Calculated properties

C16 Zr2Ni (space group I4/mcm), -1.6% equibiaxial strain in (001)
functional: MACE-MPA-0 (machine-learned potential)
strain energy E_s: 5.675 meV atom⁻¹
average of the two in-plane principal stresses (tension taken as positive): -3.046 GPa

Si2GeO6 (space group C222), +2.4% equibiaxial strain in (100)
functional: rigid-ion Morse (force field)
strain energy E_s: 10.28 meV atom⁻¹
average of the two in-plane principal stresses (tension taken as positive): 4.629 GPa

ordered NbAs0.5P0.5 (space group Pc), -0.75% equibiaxial strain in (001)
functional: DFT (PBE)
strain energy E_s: 2.164 meV atom⁻¹
average of the two in-plane principal stresses (tension taken as positive): -2.561 GPa

In6SbAs2P3 (space group P31m), +2% equibiaxial strain in (0001)
functional: PBE+D3(BJ)
strain energy E_s: 7.307 meV atom⁻¹
average of the two in-plane principal stresses (tension taken as positive): 2.245 GPa

fluorite-type CoSi2 (space group Fm-3m), -3% axial strain in the [111] direction
functional: DFT (PBEsol)
remark: doubtful
strain energy E_s: 10.04 meV atom⁻¹

BaTiTe2H2 (space group Pmm2), +0.75% biaxial strain in the (100) plane
functional: SevenNet-0 (machine-learned potential)
strain energy E_s: 0.706 meV atom⁻¹
average of the two in-plane principal stresses (tension taken as positive): 0.724 GPa

Y5Si3C (space group P63/mcm), +3.6% strain along the [1-100] axis, no transverse cell relaxation
functional: DFT (PBE)
strain energy E_s: 12.74 meV atom⁻¹
uniaxial normal stress (compression negative): 5.006 GPa

TaTiCo6Al4 (space group Pmm2), -1% equibiaxial strain in (001)
functional: PET-OMat-S (machine-learned potential)
strain energy E_s: 1.371 meV atom⁻¹
average of the two in-plane principal stresses (tension taken as positive): -1.745 GPa

perovskite SrCoO3, -2% equibiaxial strain in (111)
functional: SevenNet-l3i5 (machine-learned potential)
strain energy E_s: 5.965 meV atom⁻¹
average of the two in-plane principal stresses (tension taken as positive): -4.203 GPa

In2Ga4Se3S3, sheet, +6% uniaxial strain along a shortest lattice vector
functional: MACE-MPA-0 (machine-learned potential)
strain energy E_s: 19.15 meV atom⁻¹
uniaxial stress (tension positive): 3.007 N/m

hexagonal WSi2, -3% equibiaxial strain in (0001)
functional: DFT (PBE)
strain energy E_s: 35.08 meV atom⁻¹
average of the two in-plane principal stresses (tension taken as positive): -14.50 GPa

NbMoRuCo (space group Pmmm), +2.4% equibiaxial strain in (001)
functional: MACE-MPA-0 (machine-learned potential)
strain energy E_s: 11.11 meV atom⁻¹
average of the two in-plane principal stresses (tension taken as positive): 4.596 GPa

ZrNbTi2O8 (space group C222), +0.8% equibiaxial strain in (010)
functional: MACE-MPA-0 (machine-learned potential)
strain energy E_s: 1.081 meV atom⁻¹
average of the two in-plane principal stresses (tension taken as positive): 1.606 GPa

LuCu5 (space group F-43m), -1% biaxial strain in the (001) plane
functional: PET-OMAD-S (machine-learned potential)
strain energy E_s: 1.542 meV atom⁻¹
average of the two in-plane principal stresses (tension taken as positive): -1.842 GPa

orthorhombic tridymite (SiO2) (space group C2221), +1.12% shear, axes [001] and [010]
functional: Vashishta (force field)
strain energy E_s: -4.067 meV atom⁻¹
τ: 0.993 GPa

ordered Ge0.75Si0.25 (space group C2/m), +2% axial strain in the [001] direction
functional: GFN1-xTB (tight binding)
strain energy E_s: 2.883 meV atom⁻¹
uniaxial normal stress (compression negative): 1.928 GPa

V5CN4 (space group R-3m), -1% biaxial strain in the (11-20) plane
functional: PET-OMAD-S (machine-learned potential)
strain energy E_s: 2.825 meV atom⁻¹
average of the two in-plane principal stresses (tension taken as positive): -5.368 GPa

ferroelectric LiNbO3 (space group R3c), -1.5% biaxial strain in the (0001) plane
functional: MACE-MPA-0 (machine-learned potential)
strain energy E_s: 3.272 meV atom⁻¹
average of the two in-plane principal stresses (tension taken as positive): -3.194 GPa

CoNiSi4 (space group R-3m), +1.5% strain along the [11-20] axis, no transverse cell relaxation
functional: r2SCAN meta-GGA
remark: doubtful: it includes the strain energy of another functional's geometry
strain energy E_s: 8.588 meV atom⁻¹

Pt4TiSi3 (space group Pm), under biaxial strain of -2.4% in the (010) plane, other dimensions fixed
functional: MACE-MPA-0 (machine-learned potential)
strain energy E_s: 20.83 meV atom⁻¹
average of the two in-plane principal stresses (tension taken as positive): -9.407 GPa

MnFeCo3Ni3 (space group P-4m2), under biaxial strain of -3% in the (001) plane, other dimensions fixed
functional: MEAM (force field)
strain energy E_s: 30.16 meV atom⁻¹
average of the two in-plane principal stresses (tension taken as positive): -15.39 GPa

SrCaRu2O6 (space group Amm2), -2% uniaxial strain along [010]
functional: MACE-MPA-0 (machine-learned potential)
strain energy E_s: 3.355 meV atom⁻¹
uniaxial normal stress (compression negative): -4.314 GPa

tetradymite-type Sb2SeTe2, -0.75% equibiaxial strain in (0001)
functional: DFT-LDA
strain energy E_s: 0.825 meV atom⁻¹
average of the two in-plane principal stresses (tension taken as positive): -0.621 GPa

GdCo2Si2 (space group I4/mmm), -1.2% axial strain in the [001] direction
functional: MACE-MPA-0 (machine-learned potential)
strain energy E_s: 0.898 meV atom⁻¹
uniaxial normal stress (compression negative): -1.599 GPa

CaSrTi2O6 (space group Pmm2), +0.75% axial strain in the [100] direction
functional: PBE+U
strain energy E_s: 0.444 meV atom⁻¹
uniaxial normal stress (compression negative): 1.629 GPa

NbP (space group I41md), +1% axial strain in the [001] direction
functional: DFT-LDA
strain energy E_s: 1.049 meV atom⁻¹
uniaxial normal stress (compression negative): 2.033 GPa

Ba2BiTaO6 (space group R-3), -1% biaxial strain in the (0001) plane
functional: MACE-MPA-0 (machine-learned potential)
strain energy E_s: 2.307 meV atom⁻¹
average of the two in-plane principal stresses (tension taken as positive): -2.246 GPa

Sn4Ge4Te9S3 (space group P1), -4.5% uniaxial strain along [100], other dimensions held
functional: DFT-LDA
remark: doubtful: it includes the strain energy of another functional's geometry
strain energy E_s: -12.61 meV atom⁻¹

ordered Sc0.5In0.5N (space group R-3m), -2% equibiaxial strain in (10-10)
functional: MACE-MPA-0 (machine-learned potential)
strain energy E_s: 10.30 meV atom⁻¹
average of the two in-plane principal stresses (tension taken as positive): -7.130 GPa

Hf2TiGeO8 (space group Cm), -0.5% biaxial strain in the (001) plane
functional: SevenNet-0 (machine-learned potential)
strain energy E_s: 0.570 meV atom⁻¹
average of the two in-plane principal stresses (tension taken as positive): -1.383 GPa

rock-salt LiCl (space group Fm-3m), +2% biaxial strain in the (111) plane
functional: DFT-LDA
strain energy E_s: 3.165 meV atom⁻¹
average of the two in-plane principal stresses (tension taken as positive): 1.615 GPa

zinc-blende GaAs, +2% equibiaxial strain in (110)
functional: PBE+D3
strain energy E_s: 8.078 meV atom⁻¹
average of the two in-plane principal stresses (tension taken as positive): 2.552 GPa